First-principles data

Compound	Space group	Method	Remark	Result
YScN<sub>2</sub>	P4/mmm	PET-OMat-S (machine-learned potential)	-	K<sub>0</sub> 170 GPa
SnPtS<sub>4</sub>	P2/m	LDA	doubtful: it includes the strain energy of another functional's geometry	ΔH<sub>f</sub> -0.55 eV per atom